| crystal | space group | method | result |
|---|---|---|---|
| BaCaSn | P63mc | DFT (r2SCAN) | 5p-projected electron count per Ba site in the occupied bands 6.0; VBM-referenced center of mass of the occupied Ba 5p partial DOS -14.01 eV; 5s-projected electron count per Sn site in the occupied bands 1.7; VBM-referenced center of mass of the occupied Sn 5s partial DOS -6.43 eV; 5p-projected electron count per Sn site in the occupied bands 4.5; VBM-referenced center of mass of the occupied Sn 5p partial DOS -1.02 eV |
| K3Li2Ba3Al4O2(BO3)6F | P-62c | DFT (r2SCAN) | 2p-projected electron count per B site in the occupied bands 1.1; VBM-referenced center of mass of the occupied B 2p partial DOS -4.14 eV; 2p-projected electron count per O site in the occupied bands 5.1; VBM-referenced center of mass of the occupied O 2p partial DOS -2.46 eV; 2p-projected electron count per F site in the occupied bands 5.9; VBM-referenced center of mass of the occupied F 2p partial DOS -2.31 eV |
| YScGeSe | R3m | DFT (r2SCAN) | 4d-projected electron count per Y site in the occupied bands 2.0; 3d-projected electron count per Sc site in the occupied bands 1.7; mean energy of the filled scandium 3d states measured from the Fermi level -2.11 eV; 4s-projected electron count per Ge site in the occupied bands 1.4; mean energy of the filled germanium 4s states measured from the Fermi level -7.99 eV; 4p-projected electron count per Ge site in the occupied bands 3.3 |
| Sc4IrPd2Sn | R-3m | DFT (r2SCAN) | 5s-projected electron count per Sn site in the occupied bands 1.4; mean energy of the filled tin 5s states measured from the Fermi level -8.02 eV; 5p-projected electron count per Sn site in the occupied bands 3.3; mean energy of the filled tin 5p states measured from the Fermi level -2.96 eV |
| Au$_{3}$GeBi$_{2}$ | Imm2 | DFT (r2SCAN) | 6s-projected electron count per Bi site in the occupied bands 2.0; mean energy of the filled bismuth 6s states measured from the Fermi level -11.03 eV; 6p-projected electron count per Bi site in the occupied bands 3.1; mean energy of the filled bismuth 6p states measured from the Fermi level -3.45 eV |
| CSO$_{3}$ClF$_{3}$ | P2$_{1}$/c | r²SCAN+rVV10 | 2p-projected electron count per O site in the occupied bands 4.7; VBM-referenced center of mass of the occupied O 2p partial DOS -2.82 eV; 2p-projected electron count per F site in the occupied bands 5.3; VBM-referenced center of mass of the occupied F 2p partial DOS -4.48 eV |
| Y$_{3}$Ga$_{5}$Al$_{6}$ | Pmmn | DFT (r2SCAN) | 4d-projected electron count per Y site in the occupied bands 2.3; mean energy of the filled yttrium 4d states measured from the Fermi level -2.64 eV; 4s-projected electron count per Ga site in the occupied bands 1.1; mean energy of the filled gallium 4s states measured from the Fermi level -7.04 eV; 4p-projected electron count per Ga site in the occupied bands 2.3; mean energy of the filled gallium 4p states measured from the Fermi level -3.69 eV |
| BaLa2F8 | P4/mmm | DFT (r2SCAN) | 5p-projected electron count per Ba site in the occupied bands 5.9; VBM-referenced center of mass of the occupied Ba 5p partial DOS -8.37 eV; 5d-projected electron count per La site in the occupied bands 0.9; VBM-referenced center of mass of the occupied La 5d partial DOS -1.86 eV; 4f-projected electron count per La site in the occupied bands 0.2; VBM-referenced center of mass of the occupied La 4f partial DOS -0.98 eV |
| Ni$_{2}$CuZn$_{6}$ | P$\bar{3}$m1 | DFT (r2SCAN) | 3d-projected electron count per Ni site in the occupied bands 9.1; mean energy of the filled nickel 3d states measured from the Fermi level -1.71 eV; 3d-projected electron count per Cu site in the occupied bands 9.8; mean energy of the filled copper 3d states measured from the Fermi level -3.46 eV; 3d-projected electron count per Zn site in the occupied bands 10; mean energy of the filled zinc 3d states measured from the Fermi level -7.75 eV |
| La2CuSe4 | P21/m | r²SCAN+rVV10 | 5d-projected electron count per La site in the occupied bands 1.8; 4f-projected electron count per La site in the occupied bands 0.2; mean energy of the filled lanthanum 4f states measured from the Fermi level -2.23 eV; 3d-projected electron count per Cu site in the occupied bands 9.7; mean energy of the filled copper 3d states measured from the Fermi level -2.86 eV; 4p-projected electron count per Se site in the occupied bands 4.6 |
| C$_{10}$H$_{8}$N$_{2}$O$_{4}$S | P$\bar{1}$ | r²SCAN+rVV10 | 2p-projected electron count per C site in the occupied bands 2.7; VBM-referenced center of mass of the occupied C 2p partial DOS -4.63 eV; 1s-projected electron count per H site in the occupied bands 0.6; VBM-referenced center of mass of the occupied H 1s partial DOS -5.90 eV; 2p-projected electron count per O site in the occupied bands 4.9; VBM-referenced center of mass of the occupied O 2p partial DOS -2.99 eV |
| Ba$_{3}$CoTa$_{2}$O$_{9}$ | P$\bar{3}$m1 | r²SCAN+U | 5p-projected electron count per Ba site in the occupied bands 5.9; VBM-referenced center of mass of the occupied Ba 5p partial DOS -10.89 eV; 3d-projected electron count per Co site in the occupied bands 7.2; VBM-referenced center of mass of the occupied Co 3d partial DOS -2.47 eV; 5d-projected electron count per Ta site in the occupied bands 2.4; VBM-referenced center of mass of the occupied Ta 5d partial DOS -3.91 eV |
| AgAl$_{5}$Se$_{8}$ | C2 | DFT (r2SCAN) | 4d-projected electron count per Ag site in the occupied bands 9.8; VBM-referenced center of mass of the occupied Ag 4d partial DOS -2.83 eV; 3p-projected electron count per Al site in the occupied bands 1.6; 4p-projected electron count per Se site in the occupied bands 4.6; VBM-referenced center of mass of the occupied Se 4p partial DOS -2.82 eV |
| Ag3Sc3SnSe8 | R-3m | DFT (r2SCAN) | 4d-projected electron count per Ag site in the occupied bands 9.9; mean energy of the filled silver 4d states measured from the Fermi level -3.20 eV; 3d-projected electron count per Sc site in the occupied bands 1.6; 5s-projected electron count per Sn site in the occupied bands 1.3; mean energy of the filled tin 5s states measured from the Fermi level -7.87 eV; 5p-projected electron count per Sn site in the occupied bands 2.0 |
| HfCrGe | I4/mmm | DFT (r2SCAN) | 4p-projected electron count per Ge site in the occupied bands 3.2; mean energy of the filled germanium 4p states measured from the Fermi level -3.48 eV |
| ScSbO4 | Cmmm | DFT (r2SCAN) | 2p-projected electron count per O site in the occupied bands 5.0; VBM-referenced center of mass of the occupied O 2p partial DOS -2.49 eV |